When a surface Hf atom (bonded to 6 O; 0.8 Å below the adsorbate-free surface's top heavy atom) beside intact adsorbed H2O2 on clean m-HfO<sub>2</sub>(001) (θ = 0.95 nm⁻²) is calculated with PBEsol ΔSCF on r2SCAN+rVV10 geometries (remark: its lab check passed, but had no case like this; the surface is metastable, as it has a lower form; at best metastable, as a reacted form is lower; a bond of the surface opens; less sure for a transition metal in a compound), the Hf 4f7/2 CLS relative to the substrate component is -0.06 eV.